Simulation summary

| compound | symmetry | theory | TDDFT reflectance at 58.4 nm [%] | TDDFT reflectance at 30.4 nm [%] | inverse absorption coefficient α⁻¹ at 58.4 nm from time-dependent density functional theory [nm] | inverse absorption coefficient α⁻¹ at 30.4 nm from time-dependent density functional theory [nm] |
|---|---|---|---|---|---|---|
| Be2Si3C4 | P-4m2 | r²SCAN | 41.0 | 0.86 | 9.4 | 52.2 |
| patronite VS4 | C2/c, No. 15 | r²SCAN | 17.5 | 0.16 | 12.3 | 159.6 |
| orthorhombic MoRuP | - | r²SCAN | 38.6 | 1.1 | 5.9 | 12.1 |
| orthorhombic ReRuB4 | Pmma, No. 51 | r²SCAN | 44.4 | 1.16 | 5.4 | 32.0 |
| orthorhombic LiAlSi5 | Cmc21, No. 36 | r²SCAN | 3.7 | 0.12 | 106.1 | 357.7 |
| trigonal Re2BeB3 | P3m1, No. 156 | r²SCAN | 44.6 | 0.68 | 5.8 | 48.0 |
| cubic Os2VSi | Fm-3m, No. 225 | r²SCAN | 24.6 | 0.68 | 6.3 | 23.3 |
| orthorhombic MoOsB4 | Pmma, No. 51 | r²SCAN | 44.8 | 1.08 | 5.6 | 18.0 |
| orthorhombic W2OsIr | Pmm2, No. 25 | r²SCAN | 42.4 | 0.85 | 4.2 | 14.0 |
| hexagonal Tc2Ru3C | P-6m2, No. 187 | r²SCAN | 33.0 | 0.65 | 4.1 | 18.8 |
| tetragonal LiAlSnS4 | I-4, No. 82 | r²SCAN | 5.4 | 0.13 | 27.3 | 127.0 |
| hexagonal Al3AsS6 | P63, No. 173 | r²SCAN | 7.1 | 0.18 | 24.4 | 198.7 |
| cubic Si3C4P | P-43m, No. 215 | DFT-LDA | 39.9 | 0.84 | 9.8 | 49.1 |
| K5Sr2O2 | P4/mmm | r²SCAN | 0.80 | 0.30 | 29.8 | 58.3 |
| rhombohedral RuOs3Si4 | R3, No. 146 | r²SCAN | 38.0 | 1.15 | 7.0 | 23.6 |
| orthorhombic Re9Ir | Amm2, No. 38 | r²SCAN | 47.8 | 0.33 | 4.0 | 34.0 |